Calculated properties

r2SCANh predicts that CaRh2O4 (space group Pnma) has a ΔE_f of -1.72 eV atom⁻¹.
r2SCAN predicts that Hf3IrN (space group Cmcm) has a ΔE_f of -1.33 eV atom⁻¹.
r2SCAN+rVV10 gives GaSiTe (space group R-3m) a ΔE_f of -0.25 eV atom⁻¹.
r2SCAN predicts that Pb2TeS (space group R-3m) has a ΔE_f of -0.56 eV atom⁻¹.
HSE06 gives Dy2MgTiO6 (space group P21/c) a ΔE_f of -3.43 eV atom⁻¹.
r2SCAN+rVV10 gives Hg4BeIn2Te8 (space group I-4m2) a ΔE_f of -0.29 eV atom⁻¹.
r2SCAN predicts that chalcopyrite magnesium germanium arsenide has a ΔE_f of -0.36 eV atom⁻¹.
r2SCANh predicts that Y2NS (space group R-3m) has a ΔE_f of -2.11 eV atom⁻¹.